Relaxed structures from a DFT study of a neutral S atom on Ge's site in H-covered Ge(111)

They can include metastable forms and reference structures, such as a clean host or a free molecule. Learned potentials proposed many of the starting structures, and made any amorphous part.

A slab (Ge107H17S), relaxed in r2SCAN+rVV10 with the first 27 atoms held:
125
Lattice="12.0007 0 0 -6.0004 10.3929 0 0 0 32.5" pbc="T T F"
H 0 2.309 6
H 4 2.309 6
H 8.001 2.309 6
H -2 5.774 6
H 2 5.774 6
H 6 5.774 6
H -4 9.238 6
H 0 9.238 6
H 4 9.238 6
Ge 0 2.309 7.54
Ge 4 2.309 7.54
Ge 8.001 2.309 7.54
Ge -2 5.774 7.54
Ge 2 5.774 7.54
Ge 6 5.774 7.54
Ge -4 9.238 7.54
Ge 0 9.238 7.54
Ge 4 9.238 7.54
Ge 2 1.155 8.357
Ge 6 1.155 8.357
Ge 10.001 1.155 8.357
Ge 0 4.619 8.357
Ge 4 4.619 8.357
Ge 8.001 4.619 8.357
Ge -2 8.083 8.357
Ge 2 8.083 8.357
Ge 6 8.083 8.357
Ge 2.002 1.155 10.795
Ge 6.002 1.155 10.794
Ge 10.003 1.154 10.795
Ge 0.002 4.618 10.795
Ge 4.002 4.618 10.795
Ge 8.002 4.618 10.794
Ge -1.999 8.083 10.795
Ge 2.001 8.083 10.796
Ge 6.002 8.082 10.794
Ge 4.005 -0.001 11.61
Ge 8.003 -0.001 11.613
Ge -1.997 3.463 11.613
Ge 2.004 3.463 11.613
Ge 6.004 3.463 11.612
Ge -3.998 6.925 11.611
Ge 0.002 6.927 11.613
Ge 4.003 6.927 11.612
Ge -5.996 10.391 11.611
Ge 4.005 0 14.057
Ge -1.995 3.461 14.062
Ge 2.005 3.462 14.061
Ge 6.005 3.462 14.06
Ge -3.998 6.925 14.058
Ge 0.003 6.927 14.061
Ge 4.005 6.926 14.061
Ge -5.993 10.389 14.058
Ge 2.006 10.391 14.062
Ge 0.007 2.303 14.876
Ge 4.007 2.307 14.879
Ge 8.006 2.307 14.88
Ge -1.996 5.771 14.878
Ge 2.006 5.771 14.878
Ge 6.006 5.77 14.879
Ge -3.99 9.233 14.874
Ge 0.004 9.237 14.878
Ge 4.009 9.235 14.877
Ge 0.009 2.301 17.325
Ge 4.006 2.309 17.329
Ge 8.008 2.305 17.33
Ge -1.996 5.77 17.327
Ge 2.005 5.771 17.327
Ge 6.004 5.771 17.329
Ge -3.992 9.234 17.324
Ge 0.005 9.238 17.327
Ge 4.012 9.235 17.325
Ge 2.011 1.147 18.147
Ge 10.011 1.149 18.145
Ge 6.007 1.153 18.148
Ge 0.005 4.61 18.136
Ge 4.006 4.617 18.149
Ge 8.006 4.615 18.147
Ge -1.991 8.079 18.148
Ge 2.01 8.084 18.135
Ge 6.013 8.079 18.147
Ge 2.01 1.143 20.599
Ge 10.012 1.149 20.594
Ge 6.007 1.154 20.597
Ge 0.004 4.603 20.581
Ge 4.004 4.618 20.599
Ge 8.006 4.615 20.597
Ge -1.99 8.078 20.602
Ge 2.016 8.089 20.581
Ge 6.016 8.081 20.6
Ge 8.01 0.001 21.415
Ge -1.995 3.457 21.415
Ge 2.003 3.454 21.405
Ge 6.005 3.463 21.418
Ge -3.987 6.922 21.423
Ge 0.026 6.914 21.383
Ge 4.01 6.932 21.405
Ge -5.989 10.387 21.42
Ge -1.987 10.386 21.423
Ge 1.957 3.448 23.844
Ge 0.041 6.909 23.824
Ge 3.993 6.976 23.844
Ge 8.017 0.014 23.857
Ge 10 3.446 23.858
Ge 5.989 3.474 23.86
Ge -3.977 6.923 23.865
Ge -5.982 10.383 23.859
Ge -1.982 10.379 23.866
S 2.01 5.769 24.544
Ge 3.986 2.321 24.644
Ge 7.989 2.319 24.648
Ge -1.957 5.749 24.647
Ge 5.984 5.785 24.645
Ge 0.044 9.218 24.648
Ge -0.007 2.294 24.658
Ge -3.984 9.23 24.651
Ge 4.009 9.254 24.657
H 0.001 2.304 26.199
H 3.985 2.321 26.186
H 8 2.312 26.19
H -1.93 5.764 26.188
H 5.984 5.789 26.187
H -3.983 9.229 26.193
H 0.045 9.19 26.189
H 4.003 9.242 26.198
